DFT results

r2SCAN-L predicts that iron at the vanadium position in CoV₃ (space group Pm3̄n, no. 223) (1 in 24) (remark: doubtful: the average over energy may be far from the value at the Fermi level itself, and can even change the other way) has a density of states within about 0.4 eV of the Fermi level of 1.103 states/eV per atom.

DFT-r2SCAN gives the (010) surface of Fe2P2O7 (space group C2/m) (11.9 Å film) (remark: doubtful: the cells may differ in a second way, such as a distortion that only some of them made, so their differences needn't come from the stated change) a surface energy of 0.36 J/m2.